Calculated properties

| formula | symmetry | functional | Zn–Zn nearest-neighbor distance [Å] | NN Pd–Zn separation [Å] | NN Y–Pd separation [Å] |
|---|---|---|---|---|---|
| monoclinic Y₃Pd₂Zn₄ | C2/m | DFT (r2SCAN) | 2.50 | 2.57 | 3.00 |